{"compound": "α-quartz SiO2", "space_group": "P3221", "system": "Au on Si's site, charge -3", "method": "DFT-r2SCAN", "Bader charge of O (mean over 2 atoms 2.0 Å from the defect's centre) [e]": -1.38, "Bader charge of O (one atom 2.5 Å from the defect's centre) [e]": -1.52, "Bader charge of Si (one atom 2.6 Å from the defect's centre) [e]": 3.17, "Bader charge of O (one atom 2.6 Å from the defect's centre) [e]": -1.53, "Bader charge of Si (one atom 3.0 Å from the defect's centre) [e]": 3.19, "Bader charge of O (one atom 3.0 Å from the defect's centre) [e]": -1.62}
{"compound": "OH-terminated m-HfO2(001) (7.6 bridging OH nm⁻²)", "system": "surface O atom (bonded to 2 Hf, and to Si of the adsorbate; accepting an H bond from O; 0.1 Å below the adsorbate-free surface's top heavy atom) beside reacted SiMe3Cl (split into C3H9Si (on O) and Cl (on Hf)), θ = 0.95 nm⁻²", "method": "r2SCAN on r2SCAN+rVV10 geometries", "remark": "other products may be lower", "Bader charge of O (ground state) [e]": -1.48, "Bader charge of O (with the core hole, counting its charge) [e]": -0.89}
{"compound": "alpha-Al2O3", "space_group": "R-3c", "system": "Sb on Al's site, charge -2, atom: O with 3 Al at 1.81 to 1.91 Å, 1 Sb at 2.10 Å and 1 O at 2.30 Å, 2.1 Å from the defect", "method": "DFT-r2SCAN", "Bader charge of O (ground state) [e]": -1.60, "change in the Bader charge of O (from the perfect crystal) [e]": 0.07}